Simulation summary

At the r²SCAN level, Co on the Si site at the Σ11 (113)[1-10] symmetric tilt grain boundary in fluorite NiSi2 (most stable site, one solute atom per 0.72 nm²) shows a d_min(Co-Si) at the Co solute of 2.26 Å, a d_min(Co-Ni) at the Co solute of 2.51 Å, an atoms-in-molecules (AIM) charge of the Co solute atom of 0.12 e, a Hirshfeld-partitioned magnetic moment of solute Co of 1.31 μB and a Voronoi cell volume of the Co solute of 14.0 Å^3.